First-principles data

cubic FeCo3 in No. 221 / r2SCAN meta-GGA / net magnetic moment μ 2.03 μB per atom
rhombohedral TiCoPtAl in No. 160, neutral V_Ti defect, pure-element reservoirs, 32-atom supercell / r2SCAN+rVV10 / formation energy E_f 4.01 eV